Compound & Space group & System & Theory & Remark & WF [eV] & lab value \\
\hline
InAl$_{6}$ & - & (100) thin film, parent-cubic {221} orientation, thickness of about 14 Å, with replacement of the outermost aluminum by tin & LDA & - & 4.26 & - \\
AlB2-type zirconium boride & P6/mmm, No. 191 & (11$\bar{2}$0) face, 6.3 Å thick & PBEsol & - & 4.01 & ZrB2 (P6/mmm): work function 3.67 eV (extrapolated to 0 K; increases linearly with temperature, thermionic emission) \\
tantalum disulphide & - & Nb$_\text{Ta}$ in a sheet, 14.3% Nb doping & PBEsol & - & 5.21 & - \\
WGeSi & I4mm, No. 107 & (100) face, 6.6 Å thick & revPBE & - & 4.73 & - \\
Fe$_{3}$Ni$_{2}$ & Immm, No. 71 & (001) face, 6.7 Å thick & vdW-DF-cx & - & 3.99 & - \\
Cu$_{5}$Zn & P$\bar{3}$m1, No. 164 & (10$\bar{1}$0) face, 4.4 Å thick & PBEsol & - & 4.59 & - \\
GST-124 & - & Si$_\text{Sb}$ (site 1 of 2) in a sheet, 1 in every 8 substituted & PBEsol & doubtful & 5.00 & - \\
eta-AuSn4 & Ccce & (110) surface, 8.7 Å film & PBEsol & - & 4.18 & - \\
Co$_{3}$Pd$_{2}$ & - & (001) thin film, parent-cubic {210} orientation, thickness of about 8 Å, with replacement of the outermost palladium by copper & PBEsol & - & 4.51 & - \\
Fe$_{3}$Sn & Fm$\bar{3}$m, No. 225 & (110) face, 8.4 Å thick & LDA & - & 4.60 & - \\
CoCuAl & I4mm, No. 107 & (110) face, 4.0 Å thick & WC & - & 4.42 & - \\
CuGaI$_{4}$ & C2/m, No. 12 & 2D form, 3-layer-thick film & MS2 & - & 5.08 & - \\
NbFe6Ge6 & P6/mmm & (10-11) surface, 7.7 Å film & PBE & - & 4.52 & - \\
TiTaCN & R3m & (11-20) surface, 9.2 Å film & r2SCAN & - & 3.53 & - \\
Li$_{2}$CrF$_{6}$ & P4$_{2}$/mnm, No. 136 & (100) face, 6.9 Å thick & PBEsol & - & 7.79 & - \\
rutile VO2 & P42/mnm & (100) surface, 4.6 Å film & LDA & doubtful & 5.63 & VO2 (P21/c): work function 4.81 eV \\
TiWTaC$_{3}$ & P3m1, No. 156 & (11$\bar{2}$0) face, 9.2 Å thick & PBEsol & - & 4.16 & - \\
CrNbC$_{2}$ & P$\bar{6}$m2, No. 187 & (11$\bar{2}$0) face, 7.3 Å thick & r2SCAN & doubtful & 3.84 & - \\
Li$_{2}$MnCoAs$_{2}$ & P$\bar{4}$m2, No. 115 & (001) face, 18.7 Å thick & PBE & doubtful & 2.84 & - \\
HfVN$_{2}$ & P$\bar{6}$m2, No. 187 & (11$\bar{2}$0) face, 7.4 Å thick & PBEsol & - & 3.91 & - \\
MnP-type nickel monogermanide & - & (100) face, 5.3 Å thick & PBEsol & - & 4.53 & - \\
ZrN & P63/mmc & (10-10) surface, 11.0 Å film & WC & - & 3.37 & ZrN (Fm-3m): work function 3.9 eV \\
hafnium monosilicide & P6$_{3}$/mmc, No. 194 & (10$\bar{1}$0) face, 9.7 Å thick & PBEsol & - & 4.52 & - \\
CoNiSi4 & Pmmn & (100) surface, 5.7 Å film & PBEsol & - & 4.98 & - \\